Computed values

Ni6CoPt in P-6m2 / PBEsol+SOC (remark: doubtful: it includes the strain energy of another functional's geometry) / energy of mixing from Ni3Pt and Ni3Co in the P63/mmc structure 10.79 meV/atom